Calculated properties

[PBEsol] Co₂Pd [P-62m], (10-10)-oriented surface, 15.5 Å film: near-Fermi-level density of states (DOS, window half-width ≈ 0.2 eV) = 1.039 states/eV per atom, near-EF spin polarization = -71.15 %, maximum atom-resolved spin moment = 2.000 Bohr magnetons